{"compound": "MgV4O8", "space_group": "Pm", "method": "r²SCAN+U", "remark": "without LO-TO splitting", "highest-frequency Γ mode without LO–TO splitting [cm^-1]": 712}
{"compound": "Rb2NaVOF5", "space_group": "#107", "method": "r²SCAN+U", "remark": "without LO-TO splitting", "highest-frequency Γ mode without LO–TO splitting [cm^-1]": 927}
{"compound": "La6RhO12", "space_group": "R-3", "method": "r²SCAN", "remark": "without LO-TO splitting", "highest-frequency Γ mode without LO–TO splitting [cm^-1]": 613}
{"compound": "Sr4SeS3", "space_group": "#12", "method": "r²SCAN+rVV10", "remark": "without LO-TO splitting", "highest-frequency Γ mode without LO–TO splitting [cm^-1]": 237}
{"compound": "aluminium monotelluride (AlTe)", "space_group": "#42", "method": "r²SCAN+rVV10", "remark": "has imaginary modes; without LO-TO splitting", "highest-frequency Γ mode without LO–TO splitting [cm^-1]": 438}
{"compound": "CdI2-type platinic oxide", "method": "r²SCAN+rVV10", "remark": "without LO-TO splitting", "highest-frequency Γ mode without LO–TO splitting [cm^-1]": 578, "experimental value": "highest zone-centre phonon = 560 cm⁻¹ (α, Eg, highest of Raman-active modes only, Raman scattering)"}
{"compound": "FeH10C8O12", "space_group": "#2", "method": "r²SCAN+U+rVV10", "remark": "has imaginary modes; without LO-TO splitting", "highest-frequency Γ mode without LO–TO splitting [cm^-1]": 3472}
{"compound": "Y3Ag3TeS8", "space_group": "#166", "method": "r²SCAN", "remark": "without LO-TO splitting", "highest-frequency Γ mode without LO–TO splitting [cm^-1]": 291}
{"compound": "In(SeO3)Cl", "space_group": "#61", "method": "r²SCAN+rVV10", "remark": "without LO-TO splitting", "highest-frequency Γ mode without LO–TO splitting [cm^-1]": 854}
{"compound": "Mg4Se3S", "space_group": "#160", "method": "r²SCAN+rVV10", "remark": "without LO-TO splitting", "highest-frequency Γ mode without LO–TO splitting [cm^-1]": 375}
{"compound": "CsAg(NO3)2", "space_group": "#12", "method": "r²SCAN", "remark": "without LO-TO splitting", "highest-frequency Γ mode without LO–TO splitting [cm^-1]": 1490}
{"compound": "magnesium zinc selenide MgZnSe2", "space_group": "#115", "method": "r²SCAN+rVV10", "remark": "without LO-TO splitting", "highest-frequency Γ mode without LO–TO splitting [cm^-1]": 311}